- a-InGaZnO₄ functionalized with OH at 6.9 groups/nm², C atom (in a molecule with no bond to the surface; bonded to 3 H and Si; one of 3 alike) of intact adsorbed SiMe3(NMe2), θ = 0.86 nm⁻²: r2SCAN on r2SCAN+rVV10 geometries (remark: one small patch, and a learned potential made the glass; the surface is metastable, as it has a lower form) Bader charge of C (ground state) -0.80 e, Bader charge of C (with the core hole, counting its charge) -1.43 e, adsorbate's gain of Bader electrons with the core hole (which overstates the charge transfer) 0.08, range of the initial-state C 1s shifts over the like atoms (highest less lowest) 0.30 eV
- bare Ru(0001) slab, C atom (bonded to H, O and C, and to Ru of the surface) of intact adsorbed benzaldehyde, θ = 0.99 nm⁻²: r2SCAN on r2SCAN+rVV10 geometries Bader charge of C (ground state) 0.48 e, Bader charge of C (with the core hole, counting its charge) -0.58 e, adsorbate's gain of Bader electrons with the core hole (which overstates the charge transfer) 0.88
- TiN(100) (clean surface), C atom (bonded to 2 H and 2 C; one of 2 alike) of intact adsorbed tricarbonyl(1,3-cyclohexadiene)ruthenium, θ = 0.86 nm⁻²: r2SCAN on r2SCAN+rVV10 geometries Bader charge of C (ground state) 0.05 e, range of the initial-state C 1s shifts over the like atoms (highest less lowest) 0.19 eV
- RuAl(110) (clean surface), C atom (bonded to 2 H, C and S) of intact adsorbed EtSH, θ = 1.00 nm⁻²: r2SCAN on r2SCAN+rVV10 geometries (remark: at best metastable, as a reacted form is lower) Bader charge of C (ground state) -0.10 e, Bader charge of C (with the core hole, counting its charge) -1.07 e, adsorbate's gain of Bader electrons with the core hole (which overstates the charge transfer) 0.69
- gaseous diisopropylamine (HNiPr2), C atom (bonded to H, N and 2 C; one of 2 alike), gas phase, single molecule: r2SCAN on r2SCAN+rVV10 geometries Bader charge of C (ground state) 0.41 e, Bader charge of C (with the core hole, counting its charge) -0.75 e
- amorphous Si₃N₄ (NH₂: 4.3 nm⁻², NH: 4.3 nm⁻²), C atom (bonded to 2 H, N and C) of intact adsorbed BuNH2, θ = 0.86 nm⁻²: r2SCAN on r2SCAN+rVV10 geometries (remark: one small patch, and a learned potential made the glass; the surface is metastable, as it has a lower form; a bond of the surface opens) Bader charge of C (ground state) 0.29 e, Bader charge of C (with the core hole, counting its charge) -0.76 e, adsorbate's gain of Bader electrons with the core hole (which overstates the charge transfer) 0.14
- gaseous hexafluoroacetylacetone (enol) (Hhfac), C atom (bonded to 3 F and C; C-F 1.32 to 1.35 Å, C-C 1.54 Å), gas phase, single molecule: r2SCAN on r2SCAN+rVV10 geometries Bader charge of C (ground state) 1.86 e, Bader charge of C (with the core hole, counting its charge) 0.92 e
- α-cristobalite SiO2(101) with 4.9 single silanols per nm², C atom (in C4H11NSi; bonded to 2 H and Si) of the adsorbed product of the step O-SiMe2(NMe2)* + H → O-SiMe(NMe2)(CH2)* + H2 (earlier: SiMe2(NMe2)2 binds at O-H and loses NMe2 as HNMe2), coverage 0.61 per nm²: r2SCAN on r2SCAN+rVV10 geometries (remark: the product may have lower forms) Bader charge of C (ground state) -0.77 e, local spin moment of C (ground state) 0.45 μB
- 4H-silicon carbide in P6₃mc, Hᵢ–C(Si) pair, 4H polytype, charge -1, on the Si site with 4 C at 1.88 to 1.89 Å, atom: C with 1 H at 1.11 Å and 3 C at 1.62 to 1.63 Å, part of the defect: r²SCAN Bader charge of C (ground state) -0.15 e
- monoclinic ZrO2 in P21/c, C on O's site next to C on O's site, charge -2, on the O site with 4 Zr at 2.15 to 2.27 Å and the O site with 3 Zr at 2.05 to 2.16 Å, atom: C with 1 C at 1.52 Å and 4 Zr at 2.13 to 2.29 Å, part of the defect: r²SCAN Bader charge of C (ground state) -1.39 e
- bare Ir(111) slab, C atom (bonded to 3 H and C) of intact adsorbed BuSH, θ = 0.98 nm⁻²: r2SCAN on r2SCAN+rVV10 geometries Bader charge of C (ground state) 0.09 e, Bader charge of C (with the core hole, counting its charge) -1.11 e, adsorbate's gain of Bader electrons with the core hole (which overstates the charge transfer) 0.34
- bare h-La₂O₃(0001), C atom (in C2H6N; bonded to 3 H and N, and to La of the surface; C-N 1.47 Å, C-surface La 3.06 Å) of the adsorbed product of the step Hf(NMe2)4 → Hf(NMe2)3* + NMe2*, θ = 0.83 nm⁻²: r2SCAN on r2SCAN+rVV10 geometries (remark: the product may have lower forms) Bader charge of C (ground state) 0.38 e
- a-HfO₂ functionalized with OH at 6.7 groups/nm², C atom (bonded to O and 2 C; one of 2 alike) of intact adsorbed acetylacetone (enol), θ = 0.84 nm⁻²: r2SCAN on r2SCAN+rVV10 geometries (remark: one small patch, and a learned potential made the glass; less sure, as electrons probably drifted into a level that the hole pulls down) Bader charge of C (with the core hole, counting its charge) -0.28 e, adsorbate's gain of Bader electrons with the core hole (which overstates the charge transfer) 0.23
- bare Al(111) slab, C atom (bonded to 3 H and N; one of 2 alike) of intact adsorbed SiMe3(NMe2), θ = 0.91 nm⁻²: r2SCAN on r2SCAN+rVV10 geometries Bader charge of C (ground state) 0.26 e
- bare cubic TaN(100), distorted, C atom (bonded to 3 H and C) of intact adsorbed EtOH, coverage 0.65 per nm²: r2SCAN on r2SCAN+rVV10 geometries (remark: the thin slab distorts; the surface is metastable, as it has a lower form) Bader charge of C (ground state) 0.01 e
- Al₂O₃(0001) (α phase, clean surface), C atom (in CH3Ga; bonded to 3 H and Ga) of reacted GaMe3 (split into CH3Ga (on O) and 2 × CH3 (on Al)), θ = 0.73 nm⁻²: r2SCAN on r2SCAN+rVV10 geometries (remark: other products may be lower) Bader charge of C (ground state) -0.37 e, Bader charge of C (with the core hole, counting its charge) -1.21 e, adsorbate's gain of Bader electrons with the core hole (which overstates the charge transfer) 0.22